O interstitial near the amorphous HfO$_{2}$/amorphous In$_{3}$GaZn$_{2}$O$_{8}$ interface (1.8 Å into the amorphous In3GaZn2O8 from interface 1, bonded to 1 Hf + 1 O at charge +2, bonded to 1 Hf + 2 Zn at charge -2) was studied in TASK (remark: one site in one model; shallow levels aren't counted; its depth differs with its charge), where its stable charge with the Fermi level at the VBM of amorphous In3GaZn2O8 equals 0.00 e and its stable charge with the Fermi level at the CBM of amorphous In3GaZn2O8 equals -2 e. missing O atom with H added, near the boundary of amorphous Al$_{2}$O$_{3}$ on amorphous In$_{3}$GaZn$_{2}$O$_{8}$ (d$_{int}$ = 2.6 Å (in a-In$_{3}$GaZn$_{2}$O$_{8}$, from interface #1)) was studied in HISS (remark: one site in one model; shallow levels aren't counted; the passivant doesn't stay bonded at the defect; includes a wider rearrangement of the stack; its depth differs with its charge), where its stable charge with the Fermi level at the VBM of amorphous In3GaZn2O8 equals 3 e and its stable charge with the Fermi level at the CBM of amorphous In3GaZn2O8 equals 1 e.